Computed values

[SevenNet-0 (machine-learned potential)] Ag2CdO4 (I41/a): elastic constant C44 = 37.38 GPa, ν_H = 0.325, longitudinal wave speed c_L in a polycrystal = 4.615 km s⁻¹, aggregate shear-wave velocity V_S = 2.352 km s⁻¹, Debye temperature from elastic constants = 334.8 K
[PBEsol] GaAuHf (F-43m, cubic): elastic constant C44 = 73.01 GPa, ν_H = 0.320, longitudinal wave speed c_L in a polycrystal = 4.117 km s⁻¹, aggregate shear-wave velocity V_S = 2.116 km s⁻¹, Debye temperature from elastic constants = 260.9 K
[MACE-MPA-0 (machine-learned potential)] AuYSe2 (R-3m, rhombohedral): elastic constant C44 = 3.57 GPa, ν_H = 0.401
[GFN1-xTB (tight binding)] SnPb5Te6 (P-3m1, trigonal): elastic constant C44 = 120.2 GPa, ν_H = 0.277, longitudinal wave speed c_L in a polycrystal = 4.284 km s⁻¹, aggregate shear-wave velocity V_S = 2.377 km s⁻¹, Debye temperature from elastic constants = 255.7 K